We ran PBEsol on ZnHfO3 (R-3, No. 148) and found that its computed bandgap is 3.89 eV. When ZrCuGe (P-62m, No. 189) is calculated with r2SCAN, the computed bandgap is 0.00 eV.